First-principles data

ZnAlON [I41md] was studied in r2SCANh, where its static ε$_r$ equals 27.5.

MnSb2S4 [R-3m] was studied in r2SCAN+rVV10, with PBEsol+U's ε∞, where its static ε$_r$ equals 65.5.

ScY$_2$K$_3$S$_6$ [C2/m] was studied in DFT-r2SCAN, where its static ε$_r$ equals 11.9.

BiAsO$_3$ [Cc] was studied in r2SCAN+D4, where its static ε$_r$ equals 14.1.

Sc(C$_2$H$_3$O$_2$)(OCN)F [P1] was studied in DFT-HSE06, where its static ε$_r$ equals 5.4.

LuB$_3$O$_6$ [Cc] was studied in DFT-r2SCAN, where its static ε$_r$ equals 7.6.

CaAlO$_4$B [Ccc2] was studied in HSEsol, where its static ε$_r$ equals 6.3.

Within PBE0, CdLuF$_5$ [P2$_1$/c] is found to have a static ε$_r$ of 11.6.

Within r2SCAN+U, with HSE06's ε∞, CoTa2O6 [P42/mnm] is found to have a static ε$_r$ of 30.6. Experimentally, CoTa2O6 (P42/mnm) has a static permittivity of 29 (ceramic, at microwave frequency).

Within DFT-r2SCAN, BiNa$_2$SbSe$_4$ [P2$_1$/c] is found to have a static ε$_r$ of 46.7.

V$_2$RhCrCa$_4$O$_{12}$ [P-1] was studied in r2SCAN+U, with HSE06's ε∞, where its static ε$_r$ equals 48.3.

Within r2SCAN, with HSE06's ε∞, Ti$_2$GdLiO$_6$ [Cmc2$_1$] is found to have a static ε$_r$ of 45.6.